Crystal & Symmetry & Case & Functional & Remark & Result \\
\hline
rutile SnO$_{2}$ & - & Ti-on-Sn substitution (TiSn), charge +1, spin 1/2, about C2v symmetry, nucleus: O with 1 Ti at 1.97 Å and 2 Sn at 2.09 Å, 2.79 Å from the atom with the most spin, mean of 4 alike & DFT-HSE06 & - & p-orbital spin population in the atom's PAW sphere 0.021 electrons \\
low-density amorphous InGaZnO$_{4}$ (4.75 g/cm³) & - & O vacancy holding one H (charge 0; as H on metal; the missing O was bonded to 1 In, 1 Ga and 1 Zn; nearest metals In at 1.8 Å, Zn at 2.0 Å, Ga at 2.3 Å, In at 3.7 Å and Zn at 4.1 Å) & HSE06 on r2SCAN geometries & not checked against measurements; a learned potential made the glass; this form is never the stable one in HSE06 & standard deviation σ of the entire In, Ga and H hyperfine pattern in ESR 483.0 mT; second-moment width √M$_{2}$ of the full In, Ga and H ESR hyperfine envelope omitting the nucleus with the largest share of M$_{2}$ 24.4 mT; participation ratio (PR) of the spin density as a fraction of a roughly 170-atom cell 0.036 \\
lone Br atom on a substrate-free monolayer of hexagonal BN with one vacant B site & - & where the atom lands & HSE06-D3(BJ) on r2SCAN+rVV10 geometries & - & size of the largest atomic moment that opposes the main one (in its PAW sphere) 0.61 μB; size of the largest atomic moment (in its PAW sphere) 0.62 μB; theoretical E$_{g}$ at Γ (71-atom periodic sheet) 2.72 eV \\
EtCpH adsorbed on the Rh(111) surface & - & EtCpH: 1-ethylcyclopentadiene & optB88-vdW//rev-vdW-DF2 & the same calculation in rev-vdW-DF2 missed its lab check & chemisorption or physisorption energy (negative if bound) -2.36 eV; formation energy referenced to gas-phase CH$_{4}$ and H$_{2}$ 4.72 eV \\
GaEt3 adsorbed on fluorinated monoclinic HfO2(-111), with 18.3 F per nm² & - & associative (non-dissociative) adsorption at 0.76 nm⁻² & r2SCAN+rVV10 & the surface is metastable, as it has a lower form & Bader net charge on the adsorbed molecule or its fragments 0.03 e; change in vacuum level on adsorption 0.09 eV \\
α-Al2O3 & R-3c & Si on Al's site next to interstitial H, charge +1, spin 1/2, about C1 symmetry, nucleus: O with 4 Al at 1.86 to 1.99 Å and 1 H at 2.02 Å, 2.02 Å from the atom with the most spin & r2SCAN on HSE06 geometries & this charge is never the stable one & ¹⁷O nuclear quadrupole coupling e²Qq/h 2.10 MHz; local spin population from Voronoi analysis 0.058 electrons \\
Ru(0001) with one hcp-bound O atom per four top-layer Ru atoms (2×2 periodicity) & - & surface Ru atom (bonded to O and 9 Ru, and to Cl of the adsorbate; 1.1 Å below the adsorbate-free surface's top heavy atom; one of 2 alike) beside the adsorbed product of the step MoO2Cl2 → MoO2Cl* + Cl*, coverage = 0.99/nm2 & r2SCAN ΔSCF on r2SCAN+rVV10 geometries & its lab check passed, but had no case like this; the product may have lower forms & E$_{B}$(Ru 3d5/2) (E$_{F}$ = 0, calibrated to one experimental line) 280.08 eV; Ru 3d5/2 core-level shift with respect to the substrate line 0.09 eV; ΔBE_initial(Ru 3d5/2) vs. substrate peak 0.16 eV; Ru 3d5/2 XPS shift due to final-state effects, measured from the substrate's own peak -0.07 eV \\
bare Mo(110) & - & reaction Mo(CO)6 → Mo(CO)5* + CO* at a full inhibitor layer of CF3COOH (bound by CF3COOH → C2OF3* + O* + ½ H2; 3.9 per nm²), 1.54 nm² cell & rev-vdW-DF2//r2SCAN+rVV10 & not checked against measurements; from a constrained structure, not a true saddle & ΔE$_{TS}$ (vs. separated reactants) 0.91 eV; E$_{TS}$ − E$_{IS}$, with the adsorbed state as initial state (IS) 1.39 eV; change in transition-state energy on inhibition, inhibited minus uninhibited, most favourable site on each surface 5.54 eV \\
α-cristobalite SiO2(101) with 4.9 single silanols per nm² & - & etch step (*O)3SiCl + HCl(g) → (*O)2SiCl2 + *OH (HCl breaking the Si-O back bond), 1.63 nm² cell & transition-state theory on HSE06-D3(BJ)//r2SCAN+rVV10 with a ωB97M-V cluster correction & r2SCAN+rVV10 missed its lab check on barriers & log base 10 of the number of barrier crossings per second per open site from the gas at 25 °C and 1 Torr -23.7; log base 10 of the number of barrier crossings per second per open site from the gas at 250 °C and 1 Torr -12.7; log base 10 of the number of barrier crossings per second per open site from the gas at 600 °C and 1 Torr -6.7; log10 k (k in s⁻¹, reaction from the adsorbed state, 25 °C) -19.1; log10 k (k in s⁻¹, reaction from the adsorbed state, 250 °C) -5.8; log10 k (k in s⁻¹, reaction from the adsorbed state, 600 °C) 1.2 \\
beta-Ga2O3 & C2/m & interstitial N, net spin 1 μB at charge 0 and 0 μB at charge -1, in a metastable form at charge 0 & DD-r2SCAN & - & trap level E$_{t}$ − E$_{v}$ (0/-1) 3.31 eV; trap depth E$_{c}$ − E$_{t}$ (0/-1) 2.24 eV \\
O$_{3}$ on pristine rutile-type TiO$_{2}$(110) & - & associative (non-dissociative) adsorption at 0.87 nm⁻² & RPBE-D3//r2SCAN+rVV10 & the gap nearly closes, so it's sensitive to the cell and method; depends on the slab's thickness & E$_{slab}$+ads − E$_{slab}$ − E$_{ads}$,free -0.40 eV \\
NH$_{2}$/NH-terminated β-Si$_{3}$N$_{4}$(0001) with 6.0 NH$_{2}$ nm⁻² and 6.0 NH nm⁻² & - & reacted HCl (split into Cl (with no bond to the surface) and H (on N)), coverage = 0.67/nm2 & r2SCAN on r2SCAN+rVV10 geometries & other products may be lower & change in vacuum level on adsorption (after minus before) 0.83 eV \\
gaseous Ta(SH)⁺ & - & quartet, cation of: (sulfanyl)tantalum & B2GP-PLYP-D3(BJ)//ωB97X-D3(BJ) & the doublet is spin-contaminated, so the true gap may differ much & relative electronic energy of the doublet state (quartet = 0) 0.28 eV \\
wurtzite-type AlN with indium substituted on 33.3% of the cation sites & - & (0001) film, biaxial strain ε = -3%, one Al$_{32}$In$_{16}$N$_{48}$ quasirandom cell, no domain walls & DFT-PBEsol & not checked against measurements & stiffness matrix element C11 345 GPa; stiffness matrix element C12 159 GPa; stiffness matrix element C13 110 GPa; stiffness matrix element C33 381 GPa; stiffness matrix element C44 72 GPa \\
gaseous Si12H12O18 (SMILES O1[SiH]2O[SiH]3O[SiH]4O[SiH]1O[SiH]1O[SiH](O2)O[SiH]2O[SiH]5O[SiH](O[SiH](O2)O3)O[SiH](O[SiH](O5)O1)O4) & - & from the crystal with space group Pbca, 8 formula units per primitive cell & rev-vdW-DF2 & - & dipole moment μ 0.11 D; Si-O bond length (avg.) 1.633 Å \\
amorphous AlF3 & - & reaction Al* + F* + H2(g) → AlH* + HF(g) at a top Al atom (originally bonded to 5 F), 1.39 nm² cell & RPBE//r2SCAN+rVV10 & not checked against measurements; one site of one small amorphous model & energy change on ligand uptake 1.54 eV \\
bare AlN(10-10) & - & band of the umbrella of CH3 bonded to N (mixed with the antisymmetric deformation of CH3 bonded to N; the lower in wavenumber of 2 such; one mode per cell) at the reacting site after the step SiMe3(NMe2) → SiMe3* + NMe2*, 0.9 nm² cell & DFT-PBEsol & the product may have lower forms & harmonic normal-mode frequency 1334 cm⁻¹ \\
gas-phase dissociation Te(SiMe3)F⁻ (rearranged) → Te(SiMe3) + F⁻ & - & - & ωB97M-V//ωB97X-D3(BJ) & not checked against measurements & reaction energy for dissociation at 0 K 2.04 eV \\
an O vacancy near the interface of amorphous Al2O3 on amorphous In3GaZn2O8 & - & 1.4 Å into the amorphous Al2O3 from interface 2, at a site bonded to 3 Al & TASK & one site in one model; shallow levels aren't counted; a nearby site is lower; a lower state of another sort isn't counted; includes a wider rearrangement of the stack; a lower structure may be missing & most stable defect charge state with the Fermi energy at the amorphous In$_{3}$GaZn$_{2}$O$_{8}$ valence-band edge 2 e; equilibrium charge state at E$_{F}$ = E$_{C}$ in a-In$_{3}$GaZn$_{2}$O$_{8}$ 0.00 e \\
bixbyite In2O3 & Ia-3 & C on O's site next to N on O's site, charge +3, C1 symmetry, local vibrational mode: the highest of 7, shared by the defect's C and N & HSE06 at r2SCAN's lattice & its lab check passed, but had no case like this & mode frequency (harmonic) 1560 cm⁻¹ \\
gaseous NiH⁻ & - & triplet, anion of: nickel monohydride & ωB97X-D3(BJ) & a ground state's spin is unsure & Ni-H internuclear distance 1.579 Å \\
Cl + Ir system (two neutral atoms in free space) & - & lowest potential curve found, separated-atom asymptote set to zero & scalar-relativistic ωB97M-V & not checked against measurements & interaction energy at a separation of 0.3 Å 7615.5 eV; interaction energy at a separation of 0.35 Å 5103.8 eV; interaction energy at a separation of 0.4 Å 3531.3 eV; interaction energy at a separation of 0.45 Å 2490.0 eV; interaction energy at a separation of 0.5 Å 1792.9 eV; interaction energy at a separation of 0.6 Å 992.8 eV \\
CF$_{2}$ adsorption complex on clean Al(111) & - & coverage 0.91 per nm², reacted: split into CF (on Al) and F (on Al), 1 C-F bond opened & rev-vdW-DF2 & the same calculation in r2SCAN+rVV10 missed its lab check; other products may be lower & reaction energy for chemisorption from the gas, with reaction at the surface (negative = exothermic) -3.67 eV \\
[Si(C$_{3}$H$_{3}$O$_{4}$)(OH)$_{3}$] dissolved in water & - & tetrahedral, singlet, ligand bound by 1 carboxyl O, protonated at carboxyl O; ligand, in any protonation state: malonate & ωB97M-V/SMD//B3LYP-D4 with no outer waters & - & ligand carboxyl O–Si Wiberg bond order 0.60; Si–OH Wiberg bond index 0.78 \\